Calculated properties

crystal  space group  system  functional  remark  CQ(⁹¹Zr) [MHz]  spin-up minus spin-down electron count in the atom's Voronoi cell [electrons]
monoclinic ZrO2  P21/c  Y on Zr's site next to interstitial H, charge +1, spin 1/2, about C1 symmetry, nucleus: Zr with 7 O at 2.08 to 2.19 Å, 2.08 Å from the atom with the most spin  r²SCAN on HSE06 geometries  a lower, rearranged state exists  -32.6  -0.019